Computed values

La5AgS8 (space group I-4), (110) surface; r²SCAN; γ_surf 0.59 J/m2
orthorhombic yttrium orthoferrite(120); r2SCAN+U; γ_surf 1.54 J/m2
Nd2MnGa6(311) (space group Fm-3m); r²SCAN; γ_surf 1.27 J/m2
Co2Ga3(11-20) (space group P-3m1); r²SCAN; γ_surf 1.40 J/m2
Sc3Au5(112) (space group P4/mmm); r²SCAN; γ_surf 1.37 J/m2
Ba2BiTaO6 (space group C2/m), (001) surface; r²SCAN; γ_surf 0.73 J/m2
Hf3GeO8(001) (space group I-42m); r2SCAN+rVV10; γ_surf 1.64 J/m2
V2Mn4Al3(0001) (space group P-3m1); r²SCAN; γ_surf 1.87 J/m2
IrSn2(111) (space group Fm-3m); r²SCAN; γ_surf 0.82 J/m2
Y3Zr2N4(01-13) (space group P-3m1); r²SCAN; γ_surf 1.23 J/m2
BeSiAsP(012) (space group I2_12_12_1); r²SCAN; γ_surf 1.13 J/m2
Ti2PdCu2(110) (space group Immm); r²SCAN; γ_surf 1.71 J/m2
Fe2AuGaTe4(102) (space group I-42m); r2SCAN+rVV10; γ_surf 0.41 J/m2
pilsenite (Bi4Te3), (0001) face; r2SCAN+D4; γ_surf 0.18 J/m2
TaAu2(11-20) (space group P6/mmm); r²SCAN; γ_surf 1.87 J/m2
CaRh5P3(110) (space group Cmcm); r²SCAN; γ_surf 1.50 J/m2
MgSnP2(110) (space group I-42d); r²SCAN; γ_surf 0.80 J/m2
BaCN2 (barium cyanamide) (space group R-3c), (11-20) face; r²SCAN; γ_surf 0.23 J/m2
Mn6Si2B(20-21) (space group P-62m); r²SCAN; γ_surf 1.95 J/m2
ThNi5 (space group P6/mmm), (11-21) surface; r²SCAN; γ_surf 2.08 J/m2
ordered In0.75Al0.25N(010) (space group Cm); r²SCAN; γ_surf 1.54 J/m2
Sr3AlO4F(111) (space group I4/mcm); r²SCAN; γ_surf 1.06 J/m2
Cu2ZnSnSe2S2(101) (space group Fmm2); r²SCAN (remark: may be polar); γ_surf 0.46 J/m2
BaSeF (space group Cmce), (201) surface; r2SCAN+rVV10; γ_surf 0.56 J/m2